First-principles data

Within r2SCAN+U, the neutral Va_O defect in BaNpO4 (space group Pbcm) (O-rich) is found to have a formation enthalpy of 3.3 eV.
Within r2SCAN, the (111) surface of Cu15Ge4 (space group I-43d) is found to have a r2SCAN molecular adsorption energy of H2O of -0.58 eV.
Rh3InSnSe2 (space group R-3m) was studied in a fit to the RPA's screening (on r2SCAN's bands), where its inverse range of the dielectric screening equals 1.38 Å⁻¹.
Within r2SCAN+rVV10, the (111) ScGe3 surface (space group Cmcm) is found to have a surface formation energy of 1.2 J m-2.